Calculated properties

Calculations on the etch step (*O)2SiF2 + HF(g) + NH3(g) → (*O)SiF3 + *OH + NH3(g) (HF breaking the Si-O back bond, with NH3 as the proton's relay) on amorphous SiO2 with 4.1 OH per nm² (at a site where one Si atom starts bonded to F at 1.58, F at 1.58, O at 1.59, O at 1.61 Å, 1.45 nm² cell) with r²SCAN+rVV10 (remark: one patch of a glass that a learned potential made; one site of one small amorphous model; the reference surface relaxed to a lower form; the saddle covers only a later part of the step; the surface is metastable, as it has a lower form) yield a lower bound on ν‡, the imaginary frequency at the saddle point of 79 cm⁻¹.
Calculations on the etch step (*Si)(*SiH)2Si(OH) + H2O(g) + NH3(g) → (*Si)(*SiH)Si(OH)2 + *SiH2 + NH3(g) (H2O breaking the Si-Si chain bond, with NH3 as the proton's relay) on Si(110) with a monolayer of H (one on each outermost Si atom) (1.25 nm² supercell) with r²SCAN+rVV10 yield a ν_imag(TS) (lower bound) of 776 cm⁻¹.